Formula  Space group  Method  Bulk modulus B$_{0}$ [GPa]
Ti4GaC2Bi  P-6m2  r2SCAN  135
stannite copper manganese tin selenide  -  r2SCAN  61